compound & case & functional & remark & result \\
\hline
α-cristobalite SiO2(101) with 4.9 single silanols per nm² & reaction O-SiI3* + H2O → O-SiI2(OH)* + HI (co-reactant's ligand exchange; following O-H* + SiI4 → O-SiI3* + HI; the grafted Si is bonded to one O of the surface), 1.63 nm² cell & rev-vdW-DF2//r²SCAN+rVV10 & r2SCAN+rVV10 missed its lab check on barriers & activation energy from the adsorbed state 0.86 eV; energy of the transition state with respect to the infinitely separated reactants 0.15 eV; ΔE‡_rev (adsorbed products → TS) 0.95 eV \\
β-Si3N4(0001) with 6.0 OH and 6.0 NH per nm² & etch step (*N)2(*NH)SiF + HF(g) + NH3(g) → (*N)(*NH)SiF2 + *NH + NH3(g) (HF breaking the Si-N back bond (to *N), with NH3 as the proton's relay), 1.50 nm² cell & HSE06-D3(BJ)//r²SCAN+rVV10 with a ωB97M-V cluster correction & r2SCAN+rVV10 missed its lab check on barriers; a proton is already shared or passed in the adsorbed state; the surface is metastable, as it has a lower form & activation energy from the adsorbed state 1.13 eV \\